Calculated properties

## Pt₄Zr₂HfGe₄ in Immm, no. 71, in the unit cell of HfZr₂Ni₄Ge₄
r2SCAN results
density of states within about 0.4 eV of the Fermi level: 0.247 states/eV per atom
shear modulus (Hill average): 111.4 GPa
Young's modulus (Hill average): 300.9 GPa
Poisson's ratio (Hill average): 0.351
longitudinal speed of sound in a polycrystal: 5.777 km/s
transverse speed of sound in a polycrystal: 2.770 km/s

## Rh₄Sb₄SeS₃ in R3, no. 146, +3% biaxial (0001) strain at constant perpendicular cell length
SCAN0 results
calculated smallest direct gap: 2.652 eV